DFT results

Calculations on a Zn atom (with a share of the trapped electrons; neighbours O at 2.02, 2.04 and 2.08 Å; nearest metal In at 2.63 Å; 2.39 Å from the defect) at interstitial H (charge -1; as a hydroxyl; nearest metals Ga at 2.2 Å, Zn at 2.4 Å, Ga at 2.4 Å, In at 2.9 Å and Ga at 3.0 Å) in amorphous-phase InGaZnO4 with HSE06 ΔSCF on r²SCAN geometries (remark: not checked against measurements; a learned potential made the glass; metals trap two of the electrons, and in HSE06 such forms are almost never as stable as charge +1; includes a lasting rearrangement of the glass; without the cell's charged background, about 0.2 eV higher per unit of positive charge) yield a Zn 2p core-level shift (CLS) from the mean Zn binding energy in the pristine film of 0.21 eV.